Ba4Zr3O10 (I4/mmm), Nb on Zr's site, site 2a at 0 0 0 by r2SCAN with HSE06 band edges (remark: further charges may be stable) => unpaired-spin count for q = +1 0.00, unpaired-spin count for q = 0 1